DFT results

Calculations on Al replacing Cu at the (112)[1-10] STGB in θ-CuAl₂ (interface area per antisite atom A = 0.83 nm²) with PBEsol (remark: not checked against measurements; the fracture surfaces are metastable) yield a change in interfacial cohesion per antisite atom from the Rice-Wang thermodynamic model (negative = embrittling), antisite atom relaxed to its most stable site on either fracture surface of -0.42 eV.
With PBEsol, we obtain for the Co_Si substitutional defect at the coincidence-site-lattice interface of Si-terminated CoSi₂(111) and Ti(0001) (1 antisite per 0.86 nm², 7:12 surface-cell coincidence, twist 10.9°, Ti strain -2.2% and -2.2%) (remark: the same calculation in r2SCAN missed its lab check; an idealized interface, with no sites tried inside the Ti; the partner has distorted; the interface was relaxed in a higher electronic state; the conductor would break within itself first) a change in work of separation per antisite atom from the Rice–Wang model, antisite on the CoSi₂ fracture surface, negative for embrittlement of -1.03 eV.
Calculations on Cu substituting for Al at the coincidence interface of Al-terminated θ-CuAl2(001) with Ti(0001) (one antisite atom per 1.08 nm², matched at 3:15 surface cells, rotated by 15°, Ti strained by 0.1% and -3.6%) with r²SCAN (remark: this method missed its lab check; an idealized interface, with no sites tried inside the Ti; the partner has distorted; may not be fully relaxed; the host has moments that may be an artifact; the interface was relaxed in a higher electronic state; the conductor would break within itself first) yield a change in work of separation per antisite atom from the Rice–Wang model, antisite on the CuAl₂ fracture surface, negative for embrittlement of 0.19 eV and a ΔW_sep/A, antisite atom on the CuAl₂ fracture surface of 0.03 J m-2.
Calculations on the Ti_Si substitutional defect at the (101) twin boundary in C54-type TiSi₂ (one antisite atom per 0.80 nm², with a the shortest axis and c the longest) with r²SCAN (remark: not checked against measurements; the host has moments that may be an artifact) yield a change in interfacial cohesion per antisite atom from the Rice-Wang thermodynamic model (negative = embrittling), antisite atom relaxed to its most stable site on either fracture surface of -0.79 eV, a change in work of separation normalized by interface area, antisite atom at its most stable site on either fracture surface of -0.16 J m-2 and an antisite free-surface segregation energy, preferred site on either fracture surface vs bulk TiSi₂ substitutional site (negative if favourable) of -1.47 eV.
Calculations on Al substituting for Ni at the Σ3 (111)[1-10] symmetric tilt grain boundary in NiAl with the CsCl structure (interface area per antisite atom A = 0.57 nm²) with PBEsol (remark: not checked against measurements; a lower, rearranged form isn't counted) yield a segregation energy at the free surface minus that at the interface per antisite atom (both negative if bound), with the antisite atom in its as-cleaved surface site of -0.80 eV.
Calculations on Si substituting for Ti at the coincidence interface of C54 TiSi2(001) with Ti-terminated TiN(111) (1 antisite/1.38 nm², supercell matching 7:19 surface cells, rotation θ = 4.2°, ε(TiN) = -3.1%, -3.6%, with a < b < c) with PBEsol (remark: the same calculation in r2SCAN missed its lab check; an idealized interface, with no sites tried inside the TiN; the host has moments that may be an artifact; the interface was relaxed in a higher electronic state; the conductor would break within itself first) yield a change in work of separation per antisite atom from the Rice–Wang model, antisite on the TiN fracture surface, negative for embrittlement of -0.10 eV.
With PBEsol, we obtain for Mo-for-Si substitution at the (211) twin boundary in C11b MoSi₂ (interface area per antisite atom A = 0.85 nm²) (remark: not checked against measurements) a segregation energy at the free surface minus that at the interface per antisite atom (both negative if bound), with the antisite atom in its as-cleaved surface site of 0.73 eV.
With r²SCAN, we obtain for an atom of scandium replacing aluminum at the coincidence interface joining the (111) face of Al₃Sc to the (0001) face of ruthenium (1 antisite per 0.87 nm², 3:13 surface-cell coincidence, twist 16.1°, Ru strain 2.7% and 2.7%) (remark: this method missed its lab check; an idealized interface, with no sites tried inside the Ru; the conductor would break within itself first) a change in work of separation per antisite atom from the Rice–Wang model, antisite on the Al₃Sc fracture surface, negative for embrittlement of -0.07 eV and a ΔW_sep/A, antisite atom on the Al₃Sc fracture surface of -0.01 J m-2.
Calculations on Si substituting for Co at the coincidence interface of B20 CoSi(001) with TiN(001) (one antisite atom per 0.77 nm², 4:9 coincidence of surface cells, 0° rotation, TiN strained by -2.4% and -2.4%) with PBEsol (remark: the same calculation in r2SCAN missed its lab check; an idealized interface, with no sites tried inside the TiN; the interface was relaxed in a higher electronic state) yield a change in work of separation per antisite atom from the Rice–Wang model, antisite on the TiN fracture surface, negative for embrittlement of 0.84 eV.
With PBEsol, we obtain for Cu substituting for Al at the coincidence interface of Al-terminated θ-CuAl2(001) with TiN(001) (one antisite atom per 0.72 nm², 1:4 coincidence of surface cells, 0° rotation, TiN strained by 0.3% and 0.3%) (remark: the same calculation in r2SCAN missed its lab check; an idealized interface, with no sites tried inside the TiN) a change in work of separation per antisite atom from the Rice–Wang model, antisite on the CuAl₂ fracture surface, negative for embrittlement of 0.00 eV.
With r²SCAN, we obtain for substitutional Al on Rh sites at the RhAl(110)/O-terminated α-quartz SiO₂(0001) coincidence interface (one antisite atom per 1.25 nm², 10:6 coincidence of surface cells, 0° rotation, SiO₂ strained by 0.9% and -1.1%) (remark: this method missed its lab check; an idealized interface, with no sites tried inside the SiO2; the partner has distorted; the conductor would break within itself first; the fracture surfaces are metastable; the bare oxygen-rich face may have a lower form) a change in work of separation per antisite atom from the Rice–Wang model, antisite on the RhAl fracture surface, negative for embrittlement of 0.84 eV and a ΔW_sep/A, antisite atom on the RhAl fracture surface of 0.11 J m-2.
With r²SCAN, we obtain for Mo substituting for Si at the coincidence interface of tetragonal MoSi2(110) with Ti(0001) (1 antisite per 0.71 nm², 4:9 surface-cell coincidence, twist 0.1°, Ti strain 2.8% and 2.5%) (remark: this method missed its lab check; an idealized interface, with no sites tried inside the Ti; a lower, rearranged form isn't counted; the conductor would break within itself first) a per-antisite change in W_sep, Rice–Wang, antisite on the Ti fracture surface (embrittling if negative) of 1.65 eV and a change in the work of separation per area (antisite atom on the Ti fracture surface) of 0.37 J/m².